Calculated properties

B19 TiPd / r2SCAN meta-GGA / d<sub>max</sub> from Ti to its first coordination shell: 3.027 Å
orthorhombic Ti<sub>3</sub>MoIr<sub>2</sub> [Cmmm], +0.5% (001) biaxial strain / r2SCAN meta-GGA / d<sub>max</sub> from Ti to its first coordination shell: 2.712 Å / lattice strain perpendicular to the (001) planes: -0.470 %
monoclinic AlGa<sub>3</sub>TiO<sub>8</sub> [Cm], at 10 GPa / r2SCAN meta-GGA / d<sub>max</sub> from Ti to its first coordination shell: 1.974 Å / relative volume change: -5.845 %
monoclinic TiSnS<sub>3</sub>Se [Pm], at 8 GPa / rVV10 / d<sub>max</sub> from Ti to its first coordination shell: 2.586 Å / relative volume change: -13.21 %
C54 titanium disilicide [Fddd], -0.8% (100) biaxial strain / r2SCAN meta-GGA / d<sub>max</sub> from Ti to its first coordination shell: 2.751 Å / lattice strain perpendicular to the (100) planes: 0.246 %
orthorhombic Ti<sub>4</sub>N<sub>3</sub> [Cmmm], ε_[010] = -2.25%, uniaxial / r2SCAN meta-GGA / d<sub>max</sub> from Ti to its first coordination shell: 2.130 Å / mean transverse normal strain: 0.770 %
orthorhombic Ti<sub>4</sub>ZnCoN<sub>2</sub> [Amm2] / DFT (PBEsol) / d<sub>max</sub> from Ti to its first coordination shell: 2.085 Å
C54 TiGe2 [Fddd], -1% biaxial strain in the (100) plane / r2SCAN meta-GGA / d<sub>max</sub> from Ti to its first coordination shell: 2.917 Å / lattice strain perpendicular to the (100) planes: 0.449 %
orthorhombic TiNb<sub>5</sub> [Cmmm], at 5 GPa / r2SCAN meta-GGA / d<sub>max</sub> from Ti to its first coordination shell: 2.852 Å / relative volume change: -2.889 %
triclinic TiAgF<sub>6</sub> [P-1], +0.5% (001) biaxial strain / r2SCAN meta-GGA / d<sub>max</sub> from Ti to its first coordination shell: 1.900 Å
rhombohedral BaTiO3 [R3m], +1% uniaxial strain along [11-20] / r2SCAN meta-GGA (remark: doubtful: two programs disagree under PBEsol) / d<sub>max</sub> from Ti to its first coordination shell: 2.188 Å
TiNbSe4 [P2/m], -2% biaxial strain in the (001) plane / r²SCAN+D3(BJ) / d<sub>max</sub> from Ti to its first coordination shell: 2.548 Å / lattice strain perpendicular to the (001) planes: 1.190 %
orthorhombic TiAu<sub>5</sub> [Cmmm], at 20 GPa / r2SCAN meta-GGA / d<sub>max</sub> from Ti to its first coordination shell: 2.819 Å / relative volume change: -9.558 %
monoclinic Cs<sub>2</sub>TiF<sub>4</sub>Cl<sub>2</sub> [C2/m], at 3 GPa / DFT (PBEsol) / d<sub>max</sub> from Ti to its first coordination shell: 1.858 Å / relative volume change: -24.48 %
orthorhombic Ti<sub>2</sub>Cr [Cmcm], at 4 GPa / r2SCAN meta-GGA / d<sub>max</sub> from Ti to its first coordination shell: 3.045 Å / relative volume change: -2.714 %
TiNb2Al9 [Fmmm] / r2SCAN meta-GGA / d<sub>max</sub> from Ti to its first coordination shell: 2.874 Å
monoclinic MgLa<sub>2</sub>TiO<sub>6</sub> [C2/m], ε_[001] = -1.2%, uniaxial / r2SCAN meta-GGA / d<sub>max</sub> from Ti to its first coordination shell: 1.965 Å / mean transverse normal strain: 0.357 %
monoclinic Ti<sub>2</sub>NbV<sub>2</sub>Fe [C2/m], -4.5% (100) biaxial strain / r2SCAN meta-GGA / d<sub>max</sub> from Ti to its first coordination shell: 3.160 Å / lattice strain perpendicular to the (100) planes: 4.880 %
ramsdellite titanium(IV) oxide [Pnma], at 5 GPa / HSE06 hybrid DFT / d<sub>max</sub> from Ti to its first coordination shell: 2.069 Å / relative volume change: -5.203 %
orthorhombic Ti<sub>2</sub>ZnGe<sub>3</sub> [Amm2], +2% (100) biaxial strain / r2SCAN meta-GGA / d<sub>max</sub> from Ti to its first coordination shell: 3.277 Å / lattice strain perpendicular to the (100) planes: -1.403 %
HfTi2SiO8 [Cmm2] / HSE06 hybrid DFT / d<sub>max</sub> from Ti to its first coordination shell: 2.040 Å
monoclinic Ti<sub>4</sub>MoWC<sub>4</sub> [Pm], -0.75% (001) biaxial strain / r2SCAN meta-GGA / d<sub>max</sub> from Ti to its first coordination shell: 2.180 Å / lattice strain perpendicular to the (001) planes: 0.429 %
orthorhombic Ti<sub>3</sub>Mn [Immm] / r2SCAN meta-GGA / d<sub>max</sub> from Ti to its first coordination shell: 3.047 Å
orthorhombic Ti<sub>5</sub>Te [Cmmm], at 16 GPa / DFT (PBEsol) / d<sub>max</sub> from Ti to its first coordination shell: 3.031 Å / relative volume change: -10.62 %
orthorhombic HfTiGe<sub>4</sub> [Amm2], +2.4% (001) biaxial strain / r2SCAN meta-GGA / d<sub>max</sub> from Ti to its first coordination shell: 3.012 Å / lattice strain perpendicular to the (001) planes: -1.920 %
orthorhombic HfTi<sub>2</sub>V<sub>6</sub>Mn<sub>3</sub> [Immm] / r2SCAN meta-GGA / d<sub>max</sub> from Ti to its first coordination shell: 2.998 Å
orthorhombic TiCu<sub>3</sub> [Pmmn], ε_[010] = -1%, uniaxial / r2SCAN meta-GGA / d<sub>max</sub> from Ti to its first coordination shell: 2.666 Å / mean transverse normal strain: 0.354 %
orthorhombic Ti<sub>2</sub>MoAlN<sub>2</sub> [Imm2], at 4 GPa / r2SCAN meta-GGA / d<sub>max</sub> from Ti to its first coordination shell: 2.085 Å / relative volume change: -2.083 %